Calculated properties

alpha-cristobalite SiO2 (101) surface carrying 4.9 × 10¹⁴ single silanols/cm², band of the wag of NH2 bonded to Hf (mixed with the Hf-N stretch of NH2 bonded to Hf; one mode per cell) at the reacting site after the step O-HfCl3* + NH3 → O-HfCl2(NH2)* + HCl (earlier: HfCl4 binds at O-H and loses Cl as HCl), 1.6 nm² cell by DFT-PBEsol (remark: not checked against measurements; the product may have lower forms; less sure, as it couples to atoms that were held) -> infrared intensity (per cell, field normal to the surface) 17 km/mol
monoclinic hafnium oxide, Na_{Hf}, net spin 2 μB at charge +1 and 1 μB at charge 0 by hybrid DFT (HSE06) (remark: the same atoms are lower as another defect; such values missed their lab check) -> effective phonon energy (charge +1, along the +1/0 configuration coordinate) 25 meV, relaxation energy (charge 0, from the geometry of charge +1) 1.57 eV, Huang Rhys factor (charge 0, from the geometry of charge +1) 59, effective phonon energy (charge 0, along the +1/0 configuration coordinate) 23 meV, emission width at 0 K (electron capture at charge +1) 0.49 eV
As(CF3)2⁻ formation from gaseous As(CF3)3 by electron-induced dipolar dissociation with loss of CF3⁺ by PBE0-D3(BJ)//ωB97X-D3(BJ) (remark: not checked against measurements) -> thermochemical threshold energy at 0 K 9.10 eV
amorphous In-Ga-Zn oxide (In:Ga:Zn = 1:3:6), Zn atom (bonded to 4 O; 2.23 Å from the defect) at an O vacancy (charge +2; the missing O was bonded to 1 In and 3 Zn; nearest metals Zn at 2.2 Å, In at 2.4 Å, Zn at 2.8 Å, Ga at 3.0 Å and Zn at 3.0 Å) by LAK on r2SCAN geometries (remark: such values missed their lab check; a learned potential made the glass) -> quadrupole coupling C_Q of ⁶⁷Zn 16.8 MHz